| Compound | Space group | Functional | Interband imaginary permittivity ε″ at 0.5 eV | Interband imaginary permittivity ε″ at 0.75 eV | Interband imaginary permittivity ε″ at 1 eV | Interband imaginary permittivity ε″ at 1.25 eV | Interband imaginary permittivity ε″ at 1.5 eV | Interband imaginary permittivity ε″ at 2 eV |
|---|---|---|---|---|---|---|---|---|
| BaPd2Sb | #59 | r2SCAN+rVV10 | 16 | 9.7 | 9.1 | 11 | 8.3 | 12 |
| Hf4CO | P21/c | DFT (r2SCAN) | 43 | 31 | 28 | 25 | 21 | 13 |
| B3CuIr4 | #47 | DFT (r2SCAN) | 43 | 29 | 23 | 17 | 17 | 15 |
| Pb3SZr5 | #193 | DFT (r2SCAN) | 56 | 40 | 23 | 22 | 22 | 18 |